Computed values

Q: What does DFT-PBEsol give for substitutional selenium on the tellurium site (next to 3 Hg and 1 Mg) in monoclinic MgHg2STe2 [Cm] (site fraction 1/12)?
A: The substitutional energy is -0.3 eV.

Q: What does DFT-r2SCAN give for monoclinic Ba4AgGe [C2/c]?
A: The ΔE_f is -0.3 eV per atom.

Q: What does DFT-PBEsol give for Fe6SnSi [P4/mmm]?
A: The a-axis lattice constant is 3.960 Å and the unit-cell parameter c is 5.991 Å.

Q: What does LAK give for substitutional arsenic on the sulfur site (next to 4 Cd) in tetragonal Cd4ZnS5 [I-4] (site fraction 1/15) (remark: doubtful: it includes the strain energy of another functional's geometry)?
A: The substitutional energy is 2.8 eV.

Task: estimate the DFT (LDA) result for the tetragonal CdZnS2(100) surface [P-4m2] (5.9 Å thick film).
Answer: computed energy band gap 2.0 eV

Q: What does DFT-r2SCAN give for tetragonal ZrTi3Pt4Pd8 [I4/mmm] (remark: doubtful: the average over energy may be far from the value at the Fermi level itself, and can even change the other way)?
A: The D(E) averaged from about 0.4 eV below to about 0.4 eV above E_F is 0.568 states/eV per atom.

Q: What does HSEsol give for tetragonal CaMnFeSi2 [I-4m2] (remark: doubtful)?
A: The stiffness matrix element C44 is 65.93 GPa and the Poisson's ratio ν_H in the Hill approximation is 0.231.

Task: estimate the DFT-PBEsol result for the monoclinic Hf2PtAu(010) surface [P21/m] (8.7 Å thick film).
Answer: surface energy γ 2.0 J/m2

Q: What does DFT-HSE06 give for the L12 Ni3Ge(311) surface [Pm-3m] (4.3 Å thick film)?
A: The computed energy band gap is 0.0 eV.

Q: What does DFT-r2SCAN give for Bi2S2Se [Immm]?
A: The ΔE_f is -0.4 eV per atom.

Task: estimate the DFT-PBEsol result for the tetragonal Zr2TaFe(110) surface [P4mm] (10.9 Å thick film).
Answer: WF 4.0 eV

Task: estimate the DFT-r2SCAN result for trigonal MgZn5S4Se2 [P3m1].
Answer: a-axis lattice constant 3.897 Å and unit-cell parameter c 19.23 Å